r²SCAN gives Rb2CO2(C2O4) in P2/m a formation energy of -1.6 eV atom⁻¹. r2SCANh gives AlGaAs2 in R3m a formation energy of -0.6 eV atom⁻¹. r2SCAN+rVV10 predicts that Ga2SbAs in I-42d has a formation energy of -0.3 eV atom⁻¹. r²SCAN gives SnOs2Pa2 in P4/mbm a formation energy of -0.4 eV atom⁻¹. r²SCAN predicts that Ti3La2Tl2O10 in C2/m has a formation energy of -3.1 eV atom⁻¹. r²SCAN predicts that K2SiF6 in P-3m1 has a formation energy of -3.4 eV atom⁻¹. Measurements on K2SiF6 (Fm-3m) find a formation enthalpy of -2956 kJ/mol (298 K). r²SCAN gives NbGa4O8 in C2/m a formation energy of -2.2 eV atom⁻¹. r²SCAN gives Ir4Si5 in P21/m a formation energy of -0.7 eV atom⁻¹. r²SCAN predicts that CsNaV2O6 in P-1 has a formation energy of -2.5 eV atom⁻¹. r2SCAN+U gives TiMnLa2O6 in Fm-3m a formation energy of -3.3 eV atom⁻¹. r2SCAN+rVV10 predicts that Cs3Li2Cl5 in P-4m2 has a formation energy of -2.2 eV atom⁻¹. r²SCAN gives AgGeIO6 in P312 a formation energy of -0.7 eV atom⁻¹. r2SCAN+rVV10 gives CuTl2SbSe3 in P213 a formation energy of -0.3 eV atom⁻¹. r2SCAN+U+rVV10 gives NbFeI6 in P-31m a formation energy of -0.5 eV atom⁻¹. r²SCAN gives ZrF4 in I41/amd (non-spin-polarized) a formation energy of -4.0 eV atom⁻¹. In experiments on ZrF4 (monoclinic, C2/c), the formation enthalpy is -1911.3 kJ/mol (298 K). r2SCAN+U predicts that MnK2O4 in Fd-3m has a formation energy of -1.6 eV atom⁻¹. In experiments on MnK2O4 (orthorhombic, Pnma), the formation enthalpy is -1180 kJ/mol.